According to rev-vdW-DF2, (CH3)3CNH2* → CH3C(CH2)(CH3)NH2* + H* on acac-precovered Ru(0001) (2.5 acac/nm²) (1.59 nm² cell, acac: acetylacetonate) has a C-H bond length in the transition state (breaking bond) of 1.58 Å, a magnitude of the imaginary vibrational wavenumber at the saddle point, slab kept rigid of 918 cm⁻¹, a net Bader charge of the adsorbate at the transition state of 0.00 e and a ΔZPE‡ (forward) of -0.15 eV.

At the rev-vdW-DF2 level, the reaction Ir(chd)* + O* → Ir(cyclo[CH2CHCHCHCHCH])* + OH* on Ir(100) (chd: 1,3-cyclohexadiene) shows a C-H bond length in the transition state (breaking bond) of 1.36 Å, a forming H-O bond distance at the TS of 1.25 Å, a magnitude of the imaginary vibrational wavenumber at the saddle point, slab kept rigid of 1453 cm⁻¹, a net Bader charge of the adsorbate at the transition state of -0.34 e and a ΔZPE‡ (forward) of -0.17 eV.

According to rev-vdW-DF2, cyclo[CH2CH2CH2CH2CH2CH]* → cyclo[CH2CH2CH2CH2CHCH]* + H* on Rh(100) has a C-H bond length in the transition state (breaking bond) of 1.51 Å, a magnitude of the imaginary vibrational wavenumber at the saddle point, slab kept rigid of 775 cm⁻¹, a net Bader charge of the adsorbate at the transition state of -0.02 e and a ΔZPE‡ (forward) of -0.12 eV.